formula & symmetry & system & theory & remark & surface energy [J/m2] \\
\hline
orthorhombic TiAl4 intermetallic & Immm & (001) facet, 21.1-Å-thick slab & PET-OMat-S (machine-learned potential) & - & 1.45 \\
trigonal scandium copper sulfide ScCuS2 & P3m1 & (11-20) facet, 3.8-Å-thick slab & SevenNet-0+D3(BJ) (machine-learned potential) & - & 0.79 \\
cubic RuTe2 & - & (001) facet, 12.9-Å-thick slab & PET-OMAD-S (machine-learned potential) & - & 0.98 \\
ilmenite NiTiO3 & R-3 & (10-11) facet, 8.4-Å-thick slab & PET-OMat-S (machine-learned potential) & - & 1.26 \\
orthorhombic magnesium zinc oxide Mg2ZnO3 & Immm & (001) facet, 18.1-Å-thick slab & GGA-PBEsol & doubtful: it includes the strain energy of another functional's geometry & 2.16 \\
orthorhombic Sn2SSe & Pmn21 & (100) facet, 6.2-Å-thick slab & GGA-PBEsol & doubtful: it includes the strain energy of another functional's geometry & 0.46 \\
cubic CaHF & F-43m & (110) facet, 7.7-Å-thick slab & GGA-PBEsol & doubtful: it includes the strain energy of another functional's geometry & 0.59 \\
orthorhombic TiSiO4 & Cmmm & (100) facet, 15.6-Å-thick slab & GGA-PBEsol & - & 0.86 \\